Calculated properties

When AlTi (P4/mmm, tetragonal) (L10, [001] uniaxial tension superposed on 2 GPa hydrostatic tension, other stresses relaxed, stress and strain zeroed at the hydrostatic state) is calculated with r²SCAN (remark: past the first instability in r2SCAN), the enthalpy per atom at 35% tensile strain relative to zero strain is 590.7 meV atom⁻¹, the enthalpy per atom at 37.5% tensile strain relative to zero strain is 656.7 meV atom⁻¹, the enthalpy per atom at 40% tensile strain relative to zero strain is 722.3 meV atom⁻¹ and the enthalpy per atom at 42.5% tensile strain relative to zero strain is 786.8 meV atom⁻¹.